First-principles data

An Au atom occupying a Hf lattice site (15-fold site) in hexagonal Hf5Ge3 (P63/mcm, No. 193) (1 out of 20) was studied in HSE06 hybrid DFT, where its substitution energy equals 1.68 eV.
monoclinic Fe8Ni2In3Ga (Pm, No. 6) was studied in SOGGA11, where its density of states within about 0.4 eV of the Fermi level equals 0.670 states/eV per atom, its spin polarisation near the Fermi level equals -4.62 % and its largest spin moment on one atom equals 2.333 μB.
Within SG4, a neutral Cu vacancy (next to 3 Al, 10 Cu and 1 Ru) in RuNiCu9Al (P3m1) (36-atom cell) is found to have a density of states within about 0.4 eV of the Fermi level of 0.680 states/eV per atom.
Within r2SCAN meta-GGA, a Mn atom occupying a Na lattice site in tetragonal Na4TcO5 (I4, No. 79) (1 out of 12) (remark: doubtful) is found to have a spin polarisation near the Fermi level of 98.41 % and a net spin moment of the cell of 1 μB.
Within PET-OMat-S+D3(BJ) (machine-learned potential), γ-H4NI is found to have a volume of 13.0 Å³/atom.
A Ga atom occupying a Pt lattice site (next to 8 Al, 1 Cu, 4 Ni and 1 Pt) in monoclinic Pt2Ni3CuAl6 (Cm, No. 8) (1 out of 6) was studied in DFT-LDA (remark: doubtful: it includes the strain energy of another functional's geometry), where its substitution energy equals 2.65 eV.
Within HISS, monoclinic Fe2Pt2Pd5 (C2/m, No. 12) is found to have a density of states within about 0.2 eV of the Fermi level of 0.368 states/eV per atom, a spin polarisation near the Fermi level of -45.75 % and a largest spin moment on one atom of 3.772 μB.
orthorhombic Sr3SiCl2 (Immm, No. 71) was studied in DFT (PBEsol), where its lowest optical phonon at the zone centre (negative if imaginary) equals 58.85 cm⁻¹.
Within r2SCAN meta-GGA, a Zr atom occupying a Ce lattice site in tetragonal CeCoGe3 (I4mm, No. 107) (1 out of 5) is found to have a substitution energy of 1.74 eV.
Within HSE06 hybrid DFT, the (11-20) face of hexagonal Sc4ZnC2Bi (P-6m2, No. 187) (film 8.4 angstroms in thickness) is found to have a density of states within about 0.2 eV of the Fermi level of 0.499 states/eV per atom.
An Au atom occupying a Pd lattice site in L21 ScPd2In (1 out of 16) was studied in optPBE-vdW, where its substitution energy equals 0.42 eV.
The (100) surface of YCu2Ga2 (P4/nmm) (6.1 Å film) was studied in DFT (PBEsol), where its surface energy equals 1.50 J/m2.
The (10-11) face of rhombohedral Pd3Te4 (R-3m, No. 166) (film 3.5 angstroms in thickness) was studied in DFT (PBEsol) (remark: doubtful), where its work function equals 4.77 eV.
Within DFT (PBEsol), a (11-20) surface slab of LaScNi2Si2 (around 8 Å in thickness, indices relative to the ordered structure's axes, outermost La exchanged for Y) is found to have a mean distance to the nearest neighbour of 2.483 Å, a height between the outermost atoms of 6.374 Å and a distance from a replaced site to the nearest atom of the rest of the film of 2.896 Å.
The (111) face of vacancy-ordered double perovskite cesium tellurium bromide (film 18.8 angstroms in thickness) was studied in r2SCAN meta-GGA, where its theoretical smallest direct gap equals 2.398 eV.
A Nb atom occupying a Ti lattice site in rhombohedral Ti2VMo2 (R-3m, No. 166) (1 out of 14) was studied in PET-OMat-S (machine-learned potential), where its substitution energy equals 0.11 eV.
Within vdW-DF2, neutral interstitial H in trigonal HfTiBr6 (P-31m, No. 162) (periodic cell with 24 atoms) is found to have a density of states within about 0.4 eV of the Fermi level of 0.438 states/eV per atom, a spin polarisation near the Fermi level of 27.29 %, a net spin moment of the cell of 1.33 μB and a largest spin moment on one atom of 0.796 μB.
Within TM, monoclinic TaGaOCl4 (C2, No. 5) is found to have a mean electron mass of 1.11 m_e.
The (110) face of tetragonal CaSc4Ni5 (P4/mmm, No. 123) (film 9.0 angstroms in thickness) was studied in BEEF-vdW, where its work function equals 3.44 eV.
hexagonal SrCo2Al9 (P6/mmm, No. 191) was studied in HISS, where its density of states within about 0.4 eV of the Fermi level equals 0.119 states/eV per atom.
The (110) surface of WCu4Al3 (P4/mmm) (5.8 Å film) was studied in r2SCAN meta-GGA, where its surface energy equals 1.51 J/m2.
rhombohedral Zr3O (R-3c, No. 167) was studied in HSE06 hybrid DFT, where its theoretical band gap equals 0.00 eV.
Pt substituting for Li in Na2Li2RuO4 (C2/m) (1 in 6) was studied in TASK (remark: not the ground state), where its net spin moment of the cell equals 7 μB and its largest spin moment on one atom equals 1.675 μB.
tetragonal Ba2SnBi2 (P4/mbm, No. 127) was studied in PET-OMAD-S (machine-learned potential), where its energy of formation equals -0.72 eV/atom.
Within rev-vdW-DF2, the (100) surface of Hf3Zr2Mn (Cmmm) (9.7 Å film) (remark: doubtful: it includes the strain energy of another functional's geometry) is found to have a surface energy of 1.80 J/m2.
A neutral missing Sb atom (6-fold site) in a sheet of ScBiSb2Se6 (periodic cell with 20 atoms) was studied in HSE06 hybrid DFT (remark: doubtful), where its work function equals 6.20 eV.
The (100) face of tetragonal PuPd2Si2 (I4/mmm, No. 139) (film 4.0 angstroms in thickness) was studied in PBEsol+SOC (remark: not the ground state), where its work function equals 4.23 eV.
monoclinic trivanadium tetrasulfide (C2/m, No. 12) was studied in TPSS, where its density of states within about 0.4 eV of the Fermi level equals 0.457 states/eV per atom, its spin polarisation near the Fermi level equals 18.97 % and its largest spin moment on one atom equals 1.732 μB.
A neutral missing Ti atom (site 1 of 3) in trigonal Ti2Se3 (P-31c, No. 163) (supercell of 40 atoms, under titanium-rich conditions) was studied in r2SCAN meta-GGA, where its defect formation energy equals 2.57 eV.
A Cd atom occupying a Ti lattice site (next to 9 Pd and 5 Ti) in tetragonal Ti3Pd5 (P4/mmm, No. 123) (with 16.7% cadmium) was studied in PBEsol+DMFT, where its largest lasting moment of a d shell in the paramagnet equals 0.395 μB and its largest instantaneous moment of a d shell equals 1.664 μB.
The (001) face of monoclinic Fe3PdNi6 (P21/m, No. 11) (film 8.2 angstroms in thickness) was studied in DFT (PBEsol), where its surface energy equals 2.36 J/m2.
Within DFT (PBEsol), RuSn3Pb5 (Amm2) (remark: doubtful: the cell and its end members may not have kept one structure) is found to have an energy of mixing from RuSn8 and RuPb8 in the P-62m structure of 18.11 meV/atom.